DFT results

At the RPBE//r2SCAN+rVV10 level, the removal of one surface atom as Ta(g) on O-covered cubic TaN(100) at a coverage of 5.2 O atoms/nm², starting from the clean surface (0.77 nm² surface cell) (remark: not checked against measurements; a rebuilt layer, which a real surface needn't reach; an upper bound; r2SCAN+rVV10's magnetism here may be an artefact; the starting surface has a lower form) shows a removal energy of the most easily removed site found, with surface species providing any ligands of 9.60 eV.